{"compound": "GaInGe2O7", "space_group": "Imma, No. 74", "method": "DFT (LDA)", "remark": "doubtful: the cell and its end members may not have kept one structure", "energy of mixing from In2Ge2O7 and Ga2Ge2O7 in the Fd-3m structure [meV/atom]": -4.854}